Computed values

compound; space group; method; nearest neighbours (Sc–Pd) [Å]; nearest neighbours (Pd–Ag) [Å]
Sc2Pd5Ag; Pbam; r²SCAN; 2.75; 2.78